Computed values

crystal; symmetry; case; functional; remark; result
Co interstitial in a-Hf2Si2O5N2; -; charge +1, Fermi level at the gap centre, ⟨lowest-energy site⟩ averaged over the simulation cells; HSE06 on r2SCAN geometries; "not checked against measurements; a learned potential made the glass"; solution energy (against a free Co atom) -2.59 eV
amorphous In2O3; -; "O atom (bonded to 4 In; 2.58 Å from the defect) at an O vacancy (charge 0; the missing O was bonded to 4 In; nearest metals In at 1.8 Å, In at 1.9 Å, In at 2.2 Å, In at 2.9 Å and In at 3.5 Å)"; r2SCAN; "such values missed their lab check; a learned potential made the glass; it may ionize in a larger cell"; "quadrupole coupling C_Q of ¹⁷O 3.01 MHz; field-gradient asymmetry η 0.64"
zincblende aluminum arsenide; -; chromium replacing aluminum, M_tot = 2 μ_B at q = +1, M_tot = 3 μ_B at q = 0; HSE06; may be a broken-symmetry spin state; "mass-weighted displacement ΔQ between the charge states (+1/0) 2.51 amu^½ Å; largest displacement of an atom between the charge states (+1/0) 0.13 Å"
Ge(001)-(2×1):H surface, apart from the reacting sites; -; "reaction SiH2Cl2(g) → SiHCl2* + H* (dissociative adsorption; SiHCl2 goes to the Sn atom and H to the Ge atom) at the two atoms of one dimer (bare Ge and bare Sn), 2.56 nm² surface cell"; HSE06-D3(BJ)//r2SCAN+rVV10; not checked against measurements; "adsorption energy before reaction (negative if bound) -0.61 eV; reaction energy (from the separated reactants to the product, at the best site found) -1.69 eV"
gaseous NtBu; -; name: tert-butylnitrene; G0W0@ωB97X-D3(BJ)//ωB97X-D3(BJ); not checked against measurements; "binding energy of occupied level 13 (counted from the highest, with levels of like energy grouped) 22.5 eV; binding energy of occupied level 14 (counted from the highest, with levels of like energy grouped) 22.8 eV; binding energy of occupied level 15 (counted from the highest, with levels of like energy grouped) 24.0 eV; binding energy of occupied level 16 (counted from the highest, with levels of like energy grouped) 27.0 eV; binding energy of occupied level 17 (counted from the highest, with levels of like energy grouped) 28.1 eV"
α-Al2O3; R-3c; C on Al's site next to Mg on Al's site, charge -1, spin 1/2, about C1 symmetry, nucleus: Mg with 6 O at 1.94 to 2.10 Å, part of the defect, 2.96 Å from the atom with the most spin; PBEsol on HSE06 geometries; the isotropic part lacks core polarization; "isotropic ²⁵Mg hyperfine coupling a -0.63 MHz; axial ²⁵Mg hyperfine coupling b (A∥ = a + 2b) -0.17 MHz"
clean Si(100)-p(2×2) surface with asymmetric dimers; -; "C atom (in C5H5; bonded to H and 2 C, and to Si of the surface; one of 2 alike) of the adsorbed product of the step MgCp2 → Mg(C5H5)* + C5H5*, θ = 0.85 nm⁻²"; PBEsol ΔSCF on r2SCAN+rVV10 geometries; "its lab check passed, but had no case like this; the product may have lower forms; less sure, as electrons probably drifted into a level that the hole pulls down"; core-level C 1s binding energy (from the vacuum level of the adsorbate-free surface, calibrated to one measured line) 289.95 eV
rutile TiO2 with 2 Ti replaced by Y and 1 oxygen vacancy in a supercell of 8 formula units; -; (101) film strained to lattice-match SnO2, minimum-energy configuration among those sampled, P1 space group, ideal rutile coordinate system; PBEsol; "not checked against measurements; the film keeps a shear from its dopants' order"; "lattice constant a 4.793 Å; lattice constant b 4.779 Å; lattice constant c 3.120 Å"